Simulation summary

formula & system & functional & remark & result \\
\hline
transfer of one nitrogen atom from N$_2$O* to the surface, leaving NO*, on Rh(111) initially covered with 1.9 Cp rings/nm² & surface cell area 1.57 nm² & harmonic transition-state theory on RPBE//rev-vdW-DF2 & the reactant is unbound in this method, so this means little & log10 k$_{fwd}$ (s⁻¹) at 200 °C 10.1; log10 k$_{fwd}$ (s⁻¹) at 300 °C 10.6; log10 k$_{fwd}$ (s⁻¹) at 400 °C 11.0 \\
reaction TiCpCl3* → Ti(cyclo[CCHCHCHCH])Cl3* + H* on Si-terminated C54-TiSi2(111) precovered with 3.3 (Cp) per nm² & surface cell area 1.82 nm² & harmonic transition-state theory on r²SCAN+rVV10//rev-vdW-DF2 & the same calculation in rev-vdW-DF2 missed its lab check on clean surfaces' barriers; a lower path may have been missed; may be too fast, as any rise to the separated fragments isn't counted & log10 k$_{fwd}$ (s⁻¹) at 200 °C -5.5; log10 k$_{fwd}$ (s⁻¹) at 300 °C -2.5; log10 k$_{fwd}$ (s⁻¹) at 400 °C -0.4; base-10 logarithm of the reaction probability per incident gas molecule at 300 °C, if not blocked by the layer -14.4 \\